When Nb substituting for Zr in ZrSnSe4 [Pmn21] (1 in 4) is calculated with HSE06+D3(BJ), the theoretical energy gap between occupied and unoccupied states is 0.000 eV.
When a neutral As vacancy (site 8 of 8) in Ga7AlAs8 [Cm] (48-atom cell) is calculated with SCAN+rVV10, the theoretical energy gap between occupied and unoccupied states is 0.000 eV.